Calculated properties

Calculations on orthorhombic RaZrS3 (Pnma, orthorhombic) with r2SCAN+rVV10 yield a ρ of 5.38 g cm⁻³, a ΔE vs. competing phases of -17 meV/atom and an E_coh of 5.51 eV per atom.
With DFT-r2SCAN, we obtain for L12 Co3Pt a ρ of 12.65 g cm⁻³, a ΔE vs. competing phases of 33 meV/atom, an E_coh of 5.05 eV per atom and a total density of states (TDOS) at E_F of 0.61 per eV per atom.
With DFT-r2SCAN, we obtain for fcc cadmium a ρ of 8.61 g cm⁻³, an E_coh of 1.05 eV per atom and a total density of states (TDOS) at E_F of 0.323 per eV per atom. Measurements on Cd (hcp, P63/mmc) find a cohesive energy of 112 kJ/mol (atomisation energy). Measurements on Cd (γ) find a density of 8650 kg/m³, or 8.65 g/cm³.
Calculations on orthorhombic NaCu3O2 (Ibam, orthorhombic) with r2SCAN+U yield a ρ of 5.33 g cm⁻³ and a ΔE vs. competing phases of 29 meV/atom.
With DFT-r2SCAN, we obtain for Zr6TiN6H2 (R3m) a ρ of 6.77 g cm⁻³, a ΔE vs. competing phases of 41 meV/atom, an E_coh of 6.46 eV per atom and a total density of states (TDOS) at E_F of 0.15 per eV per atom.
Calculations on tetragonal Mg2Ni4SiO8 (I4/mmm, tetragonal) with r2SCAN+U yield a ρ of 5.13 g cm⁻³ and a ΔE vs. competing phases of 37 meV/atom.
With r2SCAN+rVV10, we obtain for rhombohedral Bi3Sb6Te (R3m, rhombohedral) a ρ of 7.72 g cm⁻³, a ΔE vs. competing phases of 93 meV/atom, an E_coh of 2.65 eV per atom and a total density of states (TDOS) at E_F of 0.52 per eV per atom.
With r2SCAN+U, we obtain for cubic Y3Ga3Cr2O12 (Ia-3d, cubic) a ρ of 5.53 g cm⁻³ and a ΔE vs. competing phases of -16 meV/atom.
With r2SCAN+rVV10, we obtain for Ga3Al6Sb5As4 (C2) a ρ of 4.55 g cm⁻³, a ΔE vs. competing phases of 36 meV/atom and an E_coh of 3.57 eV per atom.
With DFT-r2SCAN, we obtain for tetragonal V2MoH (I-4m2, tetragonal) a ρ of 7.38 g cm⁻³, a ΔE vs. competing phases of 46 meV/atom and a total density of states (TDOS) at E_F of 0.43 per eV per atom.
Calculations on X1-lanthanum oxyorthosilicate with DFT-PBEsol yield a ρ of 5.55 g cm⁻³ and a ΔE vs. competing phases of -33 meV/atom.
Calculations on TmNb3O6 (P6322) with DFT-r2SCAN yield a ρ of 7.22 g cm⁻³ and a ΔE vs. competing phases of -26 meV/atom.